HSE06 run on c-BN, (Va_B + O_N) complex, in its lowest form at each charge (remark: not checked against measurements) finished: lowest principal value of the force dipole tensor at defect charge q = 0 (positive when it dilates the crystal) = -1.2 eV, median of the three elastic dipole tensor eigenvalues for the defect with charge 0 (positive when the crystal tends to expand) = -1.2 eV, P1 in the 0 charge state (elastic dipole principal values ordered P1 ≥ P2 ≥ P3, positive for dilatation of the crystal) = 7.5 eV
DD-r2SCAN run on GaP, (H_i + Va_Ga) complex, in its lowest form at each charge (remark: not checked against measurements) finished: lowest principal value of the force dipole tensor at defect charge q = 0 (positive when it dilates the crystal) = -3.1 eV, median of the three elastic dipole tensor eigenvalues for the defect with charge 0 (positive when the crystal tends to expand) = -3.1 eV, P1 in the 0 charge state (elastic dipole principal values ordered P1 ≥ P2 ≥ P3, positive for dilatation of the crystal) = 1.7 eV
DD-r2SCAN run on beta-Si3N4 [P6_3/m], Ir_Si, in its lowest form at each charge (remark: the supercell may bias an open shell's anisotropy; not checked against measurements) finished: lowest principal value of the force dipole tensor at defect charge q = 0 (positive when it dilates the crystal) = 0.2 eV, median of the three elastic dipole tensor eigenvalues for the defect with charge 0 (positive when the crystal tends to expand) = 11.2 eV, P1 in the 0 charge state (elastic dipole principal values ordered P1 ≥ P2 ≥ P3, positive for dilatation of the crystal) = 20.2 eV
r2SCAN run on GaN, (Va_Ga + Zn_Ga) complex, in the lowest form on its migration path (remark: the pair may not be bound; a rival form or path lies close; not checked against measurements) finished: lowest principal elastic dipole moment at charge -4 and EF = Ev (positive sign: defect expands the lattice) = 5.8 eV, intermediate principal component of the defect elastic dipole in charge state -4, Fermi energy at the valence-band maximum, positive for a defect that expands the host = 5.8 eV, largest eigenvalue of the defect force-dipole tensor at charge -4, with the Fermi level at the valence band edge (positive when the defect expands the lattice) = 15.5 eV
PBEsol run on monoclinic Ga2O3, Sb_i, in the lowest form on its migration path (remark: a rival form or path lies close; not checked against measurements) finished: lowest principal elastic dipole moment at charge +3 and EF = Ev (positive sign: defect expands the lattice) = 14.4 eV, intermediate principal component of the defect elastic dipole in charge state +3, Fermi energy at the valence-band maximum, positive for a defect that expands the host = 17.8 eV, largest eigenvalue of the defect force-dipole tensor at charge +3, with the Fermi level at the valence band edge (positive when the defect expands the lattice) = 35.4 eV
r2SCAN run on ZnGaInO4 [P2/m], Fe_i, with its cations ordered, in the lowest form on its migration path (remark: the supercell may bias an open shell's anisotropy; not checked against measurements) finished: lowest principal elastic dipole moment at charge +3 and EF = Ev (positive sign: defect expands the lattice) = 9.9 eV, intermediate principal component of the defect elastic dipole in charge state +3, Fermi energy at the valence-band maximum, positive for a defect that expands the host = 18.1 eV, largest eigenvalue of the defect force-dipole tensor at charge +3, with the Fermi level at the valence band edge (positive when the defect expands the lattice) = 42.4 eV
DD-r2SCAN run on 4H-SiC, (O_C + O_C) complex, in its lowest form at each charge (remark: not checked against measurements) finished: lowest principal elastic dipole moment at charge +2 and EF = Ev (positive sign: defect expands the lattice) = -15.6 eV, intermediate principal component of the defect elastic dipole in charge state +2, Fermi energy at the valence-band maximum, positive for a defect that expands the host = -5.5 eV, largest eigenvalue of the defect force-dipole tensor at charge +2, with the Fermi level at the valence band edge (positive when the defect expands the lattice) = 25.9 eV
r2SCAN run on bixbyite In2O3 [Ia-3], Ca_i, in the lowest form on its migration path (remark: not checked against measurements) finished: lowest principal elastic dipole moment at charge +2 and EF = Ev (positive sign: defect expands the lattice) = 16.9 eV, intermediate principal component of the defect elastic dipole in charge state +2, Fermi energy at the valence-band maximum, positive for a defect that expands the host = 16.9 eV, largest eigenvalue of the defect force-dipole tensor at charge +2, with the Fermi level at the valence band edge (positive when the defect expands the lattice) = 17.5 eV
DD-r2SCAN run on quartz (SiO2) [P3_221], (Va_O + Mg_Si) complex, in its lowest form at each charge (remark: the supercell may bias an open shell's anisotropy; not checked against measurements) finished: lowest principal elastic dipole moment at charge -1 and EF = Ev (positive sign: defect expands the lattice) = -0.3 eV, intermediate principal component of the defect elastic dipole in charge state -1, Fermi energy at the valence-band maximum, positive for a defect that expands the host = 3.1 eV, largest eigenvalue of the defect force-dipole tensor at charge -1, with the Fermi level at the valence band edge (positive when the defect expands the lattice) = 8.5 eV
HSE06 run on alpha-Al2O3 [R-3c], Zn on Al's site next to a vacancy of Al, in the lowest form on its migration path (remark: the pair may not be bound; a rival form or path lies close; not checked against measurements) finished: lowest principal elastic dipole moment at charge -4 and EF = Ev (positive sign: defect expands the lattice) = 2.7 eV, intermediate principal component of the defect elastic dipole in charge state -4, Fermi energy at the valence-band maximum, positive for a defect that expands the host = 31.6 eV, largest eigenvalue of the defect force-dipole tensor at charge -4, with the Fermi level at the valence band edge (positive when the defect expands the lattice) = 34.2 eV
DD-r2SCAN run on AlN, K_Al, in its lowest form at each charge (remark: the spin is unsure; not checked against measurements) finished: lowest principal value of the force dipole tensor at defect charge q = 0 (positive when it dilates the crystal) = 18.5 eV, median of the three elastic dipole tensor eigenvalues for the defect with charge 0 (positive when the crystal tends to expand) = 22.6 eV, P1 in the 0 charge state (elastic dipole principal values ordered P1 ≥ P2 ≥ P3, positive for dilatation of the crystal) = 23.1 eV
DD-r2SCAN run on Si, Si_i, in its lowest form at each charge finished: lowest principal elastic dipole moment at charge -1 and EF = Ev (positive sign: defect expands the lattice) = 0.1 eV, intermediate principal component of the defect elastic dipole in charge state -1, Fermi energy at the valence-band maximum, positive for a defect that expands the host = 8.4 eV, largest eigenvalue of the defect force-dipole tensor at charge -1, with the Fermi level at the valence band edge (positive when the defect expands the lattice) = 11.7 eV